Simulation summary

Compound	Space group	Method	Remark	Magnetization M [μB/atom]
Cu3AlSe4	I-42m	r2SCAN	-	0.00
Ba3Sn2	P4_32_12	r2SCAN+rVV10	-	0.00
ZrTaTe4	P-3m1	r2SCAN+D4	-	0.00
K6CdTe4	P63mc	r2SCAN	-	0.00
CsK2Sc(PO4)2	P-3m1	r2SCAN+rVV10	-	0.00
KCeS2	R-3m	r2SCAN	the magnetic order is undecided	0.25
Li12Mo5O17	P-1	r2SCAN	-	0.00
Hg8Zn3NiTe12	P1	r2SCAN+rVV10	-	0.00
Mg3WN4	Pmn2_1	r2SCAN+rVV10	-	0.00
alpha-germanium(II) telluride	-	vdW-DF3-opt2	-	0.00
SrMg(CO3)2	R-3	r2SCAN	-	0.00
Sr6ScGa(BO3)6	R-3	HSE06	-	0.00
Li2BrCl	P3m1	r2SCAN	-	0.00
AlSb	F-43m	r2SCAN	-	0.00
NbCu	Pmmn	r2SCAN+rVV10	-	0.00
Pr2Cu5Al5	Pmmm	r2SCAN	4f moments left out	0.00
Y5Pt3	P6_3/mcm	r2SCAN	-	0.00
Ni25Si9	P-3	r2SCAN	-	0.00
Nb8W2Mo	C2/m	r2SCAN	-	0.00
LiCa7Pt24O48	Cmmm	r2SCAN	-	0.01
Th4C2O	R-3m	r2SCAN	-	0.00
Ge3As2Te6	R-3m	rev-vdW-DF2	-	0.00
CsScSe2	R-3m	r2SCAN+rVV10	-	0.00
Mn2AgZn9	P4/mmm	r2SCAN	-	0.00
TaMnPt2	P4/mmm	r2SCAN	-	0.00
Zr5Au3	P4/mmm	r2SCAN	the magnetic order is undecided	0.00
chromium tetraphosphide (CrP4)	C2/c	PBEsol	-	0.00
W3Ga2	P4/mbm	r2SCAN	-	0.00
K2U7O22	Pbam	r2SCAN	the magnetic order is undecided	0.00
CaZrAs2	R-3m	r2SCAN	-	0.00
Y2Ni12Sb7	P-6	r2SCAN	-	0.00
Pb2CdBr6	P-3	r2SCAN+rVV10	-	0.00